Calculated properties

We ran HSE06 on a neutral copper vacancy in monoclinic Li₂Cu₂TeO₆ [C2/m, #12] (33-atom cell) and found that its total spin moment per cell is 1 μB and its largest local magnetic moment (spin contribution) is 0.746 μB. We ran r²SCAN on a platinum-for-scandium substitution (site 3 of 3) in B-type Sc₂O₃ [C2/m, #12] (1 in 12) and found that its total spin moment per cell is 1 μB and its largest local magnetic moment (spin contribution) is 0.519 μB. When a tin-for-antimony substitution (4-fold site) in trigonal Ba₃Mg₂Cu₂Sb₄ [P3̄m1, #164] (1 in 16) is calculated with r2SCAN+D3(BJ)-ATM (remark: doubtful: the moment doesn't fit the electron count, so bands are partly filled on this k-mesh), the total spin moment per cell is 0.555 μB and the largest local magnetic moment (spin contribution) is 0.116 μB. When a neutral ruthenium-on-aluminum antisite in cubic MgNbRuAl [F4̄3m, #216] (32-atom cell, from the pure elements) is calculated with SCAN (remark: doubtful: it includes the strain energy of another functional's geometry), the E_f is 3.83 eV.